DFT results

| Crystal | Space group | Theory | Averaged Ca self-IFC [N/m] | Averaged B self-IFC [N/m] | Averaged C self-IFC [N/m] |
|---|---|---|---|---|---|
| CaB2C6 | Fmm2 | r2SCAN | 90 | 562 | 596 |